interstitial molecular O2 in amorphous In-Ga-Zn-O with In:Ga:Zn of 3:1:1 | HSE06 (relaxed in HSE06) (remark: a learned potential made the glass; not checked against measurements, and a related check on crystals missed) | standard deviation among sites neighboring voids of the 0/-2 charge-state transition level 0.19 eV | standard deviation among sites neighboring voids of the -1/-2 charge-state transition level 0.27 eV
Si2Cl6* on Ni/Si-terminated NiSi(111) precovered with 7.8 Ni*/nm², 1.16 nm² cell | r2SCAN+rVV10//rev-vdW-DF2 (remark: the same calculation in rev-vdW-DF2 missed its lab check on clean surfaces; an adsorbed state may be short-lived) | energy of adsorption (negative = exothermic) -1.47 eV
single Ag atom adsorbed on Si(111) with a monolayer of Cl (one atop each top-layer Si atom) | PBEsol (remark: the same calculation in r2SCAN+rVV10 missed its lab check on metal adatoms) | E_ad, free-atom reference (negative for exothermic adsorption) -1.268 eV
(101)-oriented alpha-cristobalite SiO2 with 4.9 Q3 Si-OH surface sites per nm², band of the C-H stretch of CH2 bonded to two C (mixed with the symmetric C-H stretch of CH2 bonded to two C; one mode per cell) at the reacting site after the step O-H* + Ir(EtCp)(cod) → O-Ir(cod)* + EtCpH (cod = 1,5-cyclooctadiene), 1.6 nm² cell | r2SCAN+rVV10 (remark: the product may have lower forms) | d_avg of the bonds involved in the stretching mode 1.099 Å | axial component of the bond's Cartesian interatomic force constant 28.2 eV/Å² | weight of the assigned motion in the band 69 %
water attack on cluster-modeled SiBN (SiF3-NHBH2) with Si-N bond rupture in aqueous solution, 3 further explicit waters, in pure water, associative path | ωB97M-V/C-PCM//B3LYP-D4 (remark: this method missed its lab check; the change with temperature is unreliable; ωB97M-V's Si-N barriers are far below those from measured etch rates) | log10 of the per-bond transition state theory rate in s⁻¹ at 80 °C in pure H2O 2.6 | log10 of the per-bond transition state theory rate in s⁻¹ at 160 °C in pure H2O 3.0
rutile SnO2 (P42/mnm), In on Sn's site next to N on O's site, in its lowest form at each charge | DD-r2SCAN (remark: not checked against measurements) | ΔV_rel (q = +3, E_F = E_V) 10.4 Å^3 | relaxation volume of the defect with charge +3, electron chemical potential at the CBM 36.2 Å^3
gas-phase dissociative ionization e⁻ + MnCp(CO)(CNMe) → MnCp(CNMe)⁺ + CO + 2 e⁻, CNMe: methyl isocyanide | B2GP-PLYP-D3(BJ)//ωB97X-D3(BJ) (remark: not checked against measurements; a ground state's spin is unsure; spin-contaminated) | thermochemical reaction threshold ΔE(0 K) 5.77 eV
Ni2Al3 (P-3m1), I migration by the interstitial mechanism, at rest I takes a site of Al and pushes that atom out, in the fastest direction, along [001], under 1 bar of I2, as if the solution stayed dilute and no compound formed | PBEsol + harmonic transition-state theory on rescaled r2SCAN geometries and vibrations (remark: not checked against measurements; the lowest interstitial has a host atom off its site, which may take a high barrier to reach; in the undisturbed crystal it would dissolve less, bind to vacancies much more strongly and perhaps move faster; one saddle of the network is mostly a move of host atoms, with an assumed prefactor; reaching this path from the most stable site may cost more) | common logarithm of the permeability coefficient in atoms per metre per second at 100 °C -49.9 | common logarithm of the permeability coefficient in atoms per metre per second at 400 °C -19.9 | common logarithm of the permeability coefficient in atoms per metre per second at 800 °C -6.0
atomic H adsorbed on Al/Ni-terminated NiAl(110) precovered with 3.2 CH2CHCH2 per nm², 0.94 nm² cell | rev-vdW-DF2 (remark: the layer rearranges into a lower form than its reference) | net adsorbate charge (Bader partitioning of the electron density) -0.44 e | adsorption-induced work function change -0.02 eV | maximum harmonic vibrational wavenumber of the adsorbate 1152 1/cm
hydroxylated bixbyite In2O3(111) surface with a bridging OH density of 3.4 nm⁻², reaction O-SnBr3* + H2O → O-SnBr2(OH)* + HBr (co-reactant's ligand exchange; following O-H* + SnBr4 → O-SnBr3* + HBr; the grafted Sn is bonded to one O and one OH of the surface), 1.78 nm² cell | RPBE//r2SCAN+rVV10 (remark: not checked against measurements) | E_ads before reaction (negative = bound) -0.45 eV | reaction energy from separated reactants to separated products 0.65 eV | energy of the adsorbed products relative to the separated reactants, before desorption 0.74 eV | desorption energy of the gas-phase product -0.09 eV
amorphous indium-gallium oxide (1:2 In:Ga), Ga atom (bonded to 4 O; 2.88 Å from the defect) at interstitial H (charge -1; as H on metal; nearest metals Ga at 1.6 Å, In at 1.9 Å, Ga at 2.9 Å, Ga at 3.3 Å and In at 3.6 Å) | HSE06 on r2SCAN geometries (remark: such values missed their lab check; a learned potential made the glass; usually not the lowest form at this charge) | ⁷¹Ga quadrupolar coupling constant C_Q -18.0 MHz
hydroxylated anatase TiO2(001) surface with a terminal OH density of 4.7 nm⁻², reaction O-H* + O-Ti(NEtMe)3* → (O)2Ti(NEtMe)2* + HNEtMe (later ligand exchange; following O-H* + Ti(NEtMe)4 → O-Ti(NEtMe)3* + HNEtMe; the grafted Ti is bonded to one O of the surface), 1.28 nm² cell | RPBE//r2SCAN+rVV10 (remark: not checked against measurements; may be largely strain; the starting surface has a lower form) | energy of reaction to the separated products -0.82 eV | reaction energy to the adsorbed products, before desorption 0.06 eV | desorption energy of the gas-phase product -0.88 eV
SiCl4* → SiCl3* + Cl* on Co/Si-terminated CoSi(100) with 3.4 preadsorbed PF3 per nm², 1.17 nm² cell | rev-vdW-DF2 (remark: DFT didn't follow the whole path) | Si-Cl bond length in the transition state (breaking bond) 2.19 Å | absolute value of the transition-state imaginary frequency, frozen slab 107 1/cm | net atomic Bader charges summed over the adsorbate in the transition state -0.10 e | ZPE difference between transition state and initial state -0.01 eV
tungsten (Im-3m), ordered alloy with Mo substituting for 1 of 16 W atoms, neutral W15Mo cell of symmetry Pm-3m, in tension along [100], other stresses relaxed | r2SCAN (remark: not checked against measurements; earlier instabilities weren't tested) | tensile σ_ideal (first true-stress peak) 32.3 GPa | engineering tensile strain at peak stress 15 %
O vacancy with added NH near the interface of SiO2 on the polar faces of 4H-SiC, 0.7 Å into the amorphous SiO2 from interface 2, the C face, (000-1), of 4H-SiC against SiO2 | HSE06 (remark: one site in one model) | net spin magnetic moment in charge state 0 0.00 μ_B
amorphous indium-zinc oxide (1:1 In:Zn), O atom (neighbours Zn at 1.93 Å (which has 4 O), Zn at 1.97 Å (4 O), In at 2.11 Å (6 O), Zn at 2.11 Å (4 O)), defect-free, quenched sample 5 | HSE06 ΔSCF on r2SCAN geometries (remark: not checked against measurements; a learned potential made the glass) | O 1s binding energy relative to the average for oxygen in the defect-free film 0.08 eV